DFT results

Compound & Space group & System & Theory & CO adsorption energy (HSE06+D4) [eV] \\
\hline
(21$\bar{3}$0) wurtzite Ge$_{0.5}$Si$_{0.5}$ surface & #186 & slab: large & the study of adsorption in HSE06+D4 (starting from r2SCAN's structures) & -0.68 \\
(100) monoclinic nickel diphosphide surface & #15 & slab: large & the study of adsorption in HSE06+D4 (starting from r2SCAN+rVV10's structures) & -0.55 \\
(010) ZnBeTe$_{2}$ surface & #33 & - & the study of adsorption in HSE06+D4 (starting from r2SCAN+rVV10's structures) & -0.79 \\
Sc$_{2}$Te$_{3}$ (scandium sesquitelluride) & #70 & (100) facet & the study of adsorption in HSE06+D4 (starting from r2SCAN's structures) & -0.79 \\
BaYScTe4 & Pnma & (100) surface & the study of adsorption in HSE06+D4 (starting from r2SCAN's structures) & -0.74 \\
(010) AgCuTh$_{2}$N$_{2}$Se$_{2}$ surface & #49 & slab: large & the study of adsorption in HSE06+D4 (starting from r2SCAN's structures) & -0.44 \\
(101) PrScS$_{3}$ surface & #62 & - & the study of adsorption in HSE06+D4 (starting from r2SCAN+rVV10's structures) & -0.59 \\